formula & symmetry & case & functional & density of states within about 0.2 eV of the Fermi energy [states/eV per atom] \\
\hline
CaY2Pt3 & P4/mmm & on the lattice of CaSc2Pt3 & DFT (r2SCAN) & 0.411 \\